Calculations on a vacancy of C next to a vacancy of Si in 3C-SiC (F-43m) (3C polytype, charge 0, spin 1, about C3v symmetry, nucleus: Si with 4 C at 1.88 to 1.89 Å, 4.72 Å from the atom with the most spin, mean of 3 alike) with PBEsol on HSE06 geometries (remark: the isotropic part lacks core polarization) yield an isotropic ²⁹Si hyperfine parameter A_iso of 0.80 MHz and a ²⁹Si anisotropic hyperfine parameter b (with A∥ = a + 2b) of -0.07 MHz.
With HSE06 on r2SCAN geometries, we obtain for an O atom (bonded to 1 In and 3 Zn; 3.92 Å from the defect) at an O vacancy (charge 0; the missing O was bonded to 2 In and 2 Zn; nearest metals In at 1.5 Å, Zn at 1.9 Å, In at 2.6 Å, Zn at 3.0 Å and Zn at 3.0 Å) in a-InZnO (In:Zn = 1:2) (remark: such values missed their lab check; a learned potential made the glass) a ¹⁷O C_Q of -2.85 MHz.
With transition-state theory on rev-vdW-DF2//r2SCAN+rVV10, we obtain for the reaction [CHO2]* + Ru(EtCp)2 → EtCp* + [CHO2]Ru(EtCp) (Ru(EtCp)2 = bis(ethylcyclopentadienyl)ruthenium) at a full inhibitor layer of HCOOH (bound by HCOOH + OH* → CHO2* + H2O; 1.4 per nm²) on methylated amorphous SiO2 (a model of SiOCH), with 2.8 Si-CH3 and 1.4 OH per nm² (1.45 nm² cell, gas at 10 Pa) (remark: not checked against measurements; from a constrained structure, not a true saddle; one patch of a glass that a learned potential made; the slab may have a lower form; with estimated vibrations) a log10 of the site-normalized net reaction rate in s⁻¹ at 150 °C, with competing channels neglected of -33.3, a log10 of the site-normalized net reaction rate in s⁻¹ at 250 °C, with competing channels neglected of -27.2 and a log10 of the site-normalized net reaction rate in s⁻¹ at 350 °C, with competing channels neglected of -23.0.
With HISS + transition-state theory with a kT/h prefactor, we obtain for a Si dangling bond (backed by two Si and one Ge, a centre of the Pb family) near the interface of SiO2 on Si0.5Ge0.5(001) strained to Si (0.9 Å into the Si0.5Ge0.5 from interface 1, total charge +1, reaction: Si-H + H on an anion → bare Si + H2) (remark: one path at one site in one model; the same calculation in HSE06 missed its lab check) a log10(k_rev/s⁻¹) with zero-point energy correction at 125 °C of 10.3 and a log10(k_rev/s⁻¹) with zero-point energy correction at 400 °C of 11.6.
Calculations on an O atom (bonded to 2 Ga and 1 Zn; 2.99 Å from the defect) at interstitial H (charge +1; as a hydroxyl; nearest metals Zn at 2.3 Å, Ga at 2.4 Å, Ga at 2.7 Å, Zn at 2.9 Å and Zn at 3.1 Å) in amorphous phase of In-Ga-Zn-O with 1:1:2 cation stoichiometry with r2SCAN (remark: not checked against measurements; a learned potential made the glass; includes a lasting rearrangement of the glass; without the cell's charged background, about 0.2 eV higher per unit of positive charge; with the core hole its sign may differ) yield an O 1s XPS binding energy shift (initial-state approximation) referenced to the mean of all O sites in the defect-free film of 0.31 eV and a ΔEB(O 1s, initial state) with respect to the same site in the defect-free cell of 0.07 eV.
With binary-encounter-Bethe (BEB) theory on Hartree-Fock orbitals with an ωB97M-V threshold, we obtain for gaseous SnH2I (name: dihydridoiodotin) (remark: not checked against measurements) a Maxwell-averaged electron ionisation rate coefficient ⟨σv⟩ at Te = 2 eV of 6.7e-16 m³/s, a Maxwell-averaged electron ionisation rate coefficient ⟨σv⟩ at Te = 3 eV of 4.4e-15 m³/s, a Maxwell-averaged electron ionisation rate coefficient ⟨σv⟩ at Te = 5 eV of 2.4e-14 m³/s and a Maxwell-averaged electron ionisation rate coefficient ⟨σv⟩ at Te = 10 eV of 9.8e-14 m³/s.
Calculations on bis(ethylcyclopentadienyl)ruthenium adsorbed on a full inhibitor layer of butanal (bound by butanal → C4H7O* + ½ H2; 5.9 per nm²), less one molecule per cell, on clean (110) facet of Mo (cell footprint 1.54 nm²) with transition-state theory on rev-vdW-DF2//r2SCAN+rVV10 (remark: not checked against measurements; with estimated vibrations) yield a log10 of the rate coefficient for molecular desorption in s⁻¹ at 150 °C of 12.3.
With HSE06, we obtain for O(i) in monoclinic HfO2 (charge +1, spin 1/2, about C1 symmetry, nucleus: Hf with 8 O at 2.08 to 2.28 Å, 2.17 Å from the atom with the most spin) a net spin within the atom's Voronoi cell of -0.013 electrons, an integrated p spin density inside the atomic PAW sphere of -0.001 electrons and a d-projected spin magnetization within the atom's PAW sphere of -0.012 electrons.
With r2SCAN on r2SCAN+rVV10 geometries, we obtain for a surface Ir atom (bonded to 9 Ir, and to Mo of the adsorbate; level with the adsorbate-free surface's top heavy atom) beside intact adsorbed MoCl5 on uncovered (111) face of iridium (surface coverage 0.98 nm⁻²) (remark: may be in another magnetic state) a ground-state Bader charge of Ir of -0.16 e and a Bader charge on core-ionised Ir, counting the hole's positive charge of -0.32 e.
Calculations on the reaction O(surface) + H2S(g) → S(surface) + H2O(g) on rearranged form of bare β-Ga2O3(010), after replacing 7.3 O per nm² by S (1.37 nm² cell) with RPBE//r2SCAN+rVV10 (remark: not checked against measurements; a rebuilt layer, which a real surface needn't reach) yield an average reaction energy from zero to this coverage of -0.68 eV and a mean energy of reaction for raising the coverage from 5.1 per nm² to this value of -0.22 eV.
With PBEsol, we obtain for NbS3-HP (r²SCAN geometry, b < a < c setting) (remark: without dispersion, so weakly bound layers or chains may lie too far apart) a resistivity scaling figure of merit ρλ (constant-λ approximation, from orientation-averaged σ) of 66.7 ×10⁻¹⁶ Ω m².
With ωB97M-V//ωB97X-D3(BJ), we obtain for the gas-phase dissociative ionization e⁻ + ZnEt(OiPr) → Zn(OiPr)⁺ + C2H5 + 2 e⁻ (remark: not checked against measurements) a 0 K thermochemical threshold energy of 11.03 eV.
With RPBE on rescaled r2SCAN geometries, we obtain for a single O atom inserted into amorphous Ta50N32O18 (not ZPE-corrected, lowest-energy site of one cell, surrounding Ta atoms at 2.00, 2.09, 2.11 and 2.17 Å) (remark: not checked against measurements; a learned potential made the glass) a solution energy E_sol at the lowest-energy site (per atom, referenced to triplet O2 gas) of -3.68 eV.
Calculations on Ni/Si-terminated NiSi(111) with adsorbed CCCCC with r2SCAN+rVV10//rev-vdW-DF2 (remark: the same calculation in rev-vdW-DF2 missed its lab check; the surface itself rearranges) yield a formation energy relative to CH4(g) and H2(g) of 10.19 eV.
Calculations on cyclo[CH2CH2CHCHCH] adsorbed on N/Ti-terminated TiN(100) with optB88-vdW//rev-vdW-DF2 (remark: the same calculation in rev-vdW-DF2 missed its lab check) yield a formation energy relative to CH4(g) and H2(g) of 4.49 eV.
Calculations on As on O's site in ceria (CeO2) (Fm-3m) (with the pure elements as reservoirs) with r2SCAN with HSE06 band edges (remark: an unsure finite-size correction; not checked against measurements) yield a formation energy with the Fermi level at midgap of 4.28 eV and a stable charge state q at midgap EF of 5 e.
Calculations on Y5Ge4 (Cmce) (r2SCAN structure, axes b < c < a) with PBEsol + Boltzmann transport with a constant mean free path (remark: the same calculation in r2SCAN missed its lab check; so anisotropic that a polycrystal's value can lie far from the mean) yield an apparent carrier conc. n_Hall at 295 K (from magnitude of avg. RH) of 0.531 ×10²² cm⁻³ and a μH/λ at 295 K (mean free path λ in nm) of 3.51 cm² V⁻¹ s⁻¹.
With optB88-vdW//rev-vdW-DF2, we obtain for the splitting of adsorbed SiBr2I2 into adsorbed SiBrI2 and one bromine adatom on the silicon-terminated (10-11) plane of hexagonal MoSi2 (remark: not checked against measurements; the surface itself rearranges) a reaction energy E_rxn, non-interacting separate adsorbates of -1.27 eV.
With ωB97M-V//ωB97X-D3(BJ), we obtain for the gas-phase dissociative ionization e⁻ + MgH(NEtMe) → MgH + NEtMe⁺ (rearranged) + 2 e⁻ (remark: not checked against measurements) a 0 K thermochemical threshold energy of 8.20 eV.
With HSE06, we obtain for tetragonal ZrO2 in P42/nmc with Si at 3.12% of the cation sites and uncompensated O vacancies at 1.56% of the O sites (stress-free, Zr31SiO63 SQS supercell, one configuration) (remark: the same calculation in r2SCAN+rVV10 missed its lab check) a mean static dielectric constant at fixed strain of 43.9, a smallest principal component of the clamped static dielectric tensor of 20.5, an intermediate principal component of the static permittivity tensor (clamped) of 52.9 and an ε_max^S (static, largest principal value) of 58.4.
Calculations on H(i) in gamma-InSe (#160) with DD-RSH-CAM (remark: a lower state may be missing; this method missed its lab check) yield a (1+/1-) level relative to the valence band maximum of 0.93 eV and a (1+/1-) level's depth below the conduction band minimum of 0.52 eV.
With ωB97X-D3(BJ), we obtain for gaseous GaBr3(PMe3) (name: tribromo(trimethylphosphine)gallium) a Ga–Br distance (center to ligand) of 2.310 Å, a Ga–P interatomic distance of 2.356 Å, a θ(Br–Ga–Br) of 115 ° and a Br–Ga–P valence angle of 103 °.
Calculations on the reaction C5H5* + H* → CpH (ligand's removal by adsorbed hydrogen; following CpH → C5H5* + H*) on bare W(110) (1.13 nm² cell) with r2SCAN+rVV10 yield a net Bader charge of the reacting H atom at the saddle point of -0.16 e.
With PBEsol, we obtain for Al at the fcc Cu Σ13 (320)[001] symmetric tilt boundary (A = 0.69 nm² per solute) (remark: only its sign in r2SCAN was checked against measurements) a free-surface minus interface segregation energy per solute atom (Rice-Wang, negative = embrittling), with the most stable site on either fracture surface of 0.14 eV.
Calculations on hydrogen interstitial (H_i) in a-In-Ga-Zn-O with In:Ga:Zn = 1:4:1 (174-atom model no. 5) with r2SCAN (remark: a learned potential made the glass; not checked against measurements; the RPA puts such levels lower in energy; the trap may ionise in a larger cell) yield a (+1/-1) charge transition level below the conduction band minimum, between the most stable site of each charge state of -0.71 eV.
Calculations on polar orthorhombic (Pca21) Hf0.5Zr0.5O2 with La on 6.25% of the cation sites and compensating vacancies on 1.56% of the O sites ((111) film at -2% biaxial strain, one quasi-random Hf15Zr15La2O63 cell, uniform polarization reversal through the tetragonal structure) with r2SCAN (remark: the same calculation in r2SCAN+rVV10 missed its lab check; real films switch at far lower fields) yield an intrinsic Ec from the steepest slope of the path (forward) of 6.8 MV/cm and an intrinsic Ec from the steepest slope of the path (backward) of 3.7 MV/cm.
With r2SCAN+rVV10, we obtain for a shorted thin-film capacitor of wurtzite-structured Al0.75Y0.25N(0001) with Si-terminated NiSi2(111) as top and bottom electrodes (8 cation planes thick, ordered alloy with zigzag chains of the rarer cation, fluorite-type NiSi2 strained to fit the film, abrupt single-domain model) (remark: the same calculation in HSE06 missed its lab check) a Φn (P pointing away from the interface) of 1.56 eV, an n-type SBH (polarization into the interface) of 1.20 eV, a p-type SBH (polarization away from the interface) of 1.71 eV and a hole barrier height for polarization directed toward the interface of 2.07 eV.
With HISS, we obtain for vacant O site near the boundary between non-crystalline SiO2 and non-crystalline InGaZnO4 (model 2) (3.2 Å into the amorphous InGaZnO4 from interface 1, total charge +2, reaction: H in the O vacancy + H on a nearby anion → the vacancy + H2) (remark: one path at one site in one model; may include a change elsewhere in the stack; not checked against measurements) a forward activation energy of 1.52 eV.
Calculations on a Si atom (bonded to 4 F, and to O of the surface) of intact adsorbed SiF4 on amorphous InGaZnO4 with a surface OH density of 6.9 nm⁻² (surface coverage 0.86 nm⁻²) with r2SCAN ΔSCF on r2SCAN+rVV10 geometries (remark: its lab check passed, but had no case like this; one small patch, and a learned potential made the glass; the surface is metastable, as it has a lower form; a bond of the surface opens) yield a binding energy Eb of the silicon 2p3/2 level with respect to the vacuum level of the surface without adsorbates (calibrated to one measured line) of 108.62 eV.
Calculations on As(Sc) in ScAl7N8 (#8) (atomically ordered alloy, each species in equilibrium with its pure elemental phase) with rev-vdW-DF2 with HSE06 band edges (remark: not checked against measurements) yield a formation energy with the Fermi level at midgap of 4.68 eV and a stable charge state q at midgap EF of 2 e.
With transition-state theory on optB88-vdW//r2SCAN+rVV10, we obtain for pentakis(dimethylamido)tantalum adsorbed on clean (0001) facet of Co (cell footprint 0.84 nm²) (remark: not checked against measurements; crowded by its periodic images) an Arrhenius parameter Ea of molecular desorption at 250 °C of 1.45 eV, a log10 of the rate coefficient for molecular desorption in s⁻¹ at 150 °C of 1.2, a log10 of the rate coefficient for molecular desorption in s⁻¹ at 250 °C of 4.6, a log10 of the rate coefficient for molecular desorption in s⁻¹ at 350 °C of 6.8 and a log10 of the rate coefficient for molecular desorption in s⁻¹ at 450 °C of 8.4.
With HSE06+D3(BJ)//r2SCAN+rVV10, we obtain for a cluster of 4 silver atoms on a bare (10-10)-oriented wurtzite ZnO substrate (prior to any reaction with the substrate) (remark: the same calculation in r2SCAN+rVV10 missed its lab check) an energy of the heaped or upright form less the flat-lying form of 0.47 eV.